Calculated properties

| Compound | Space group | Case | Functional | Strain energy [meV/atom] | Average in-plane stress (tensile positive) [GPa] |
|---|---|---|---|---|---|
| Ge3SeTe2 | No. 156 | +1.2% (0001) biaxial strain | PBEsol | 2.282 | 1.218 |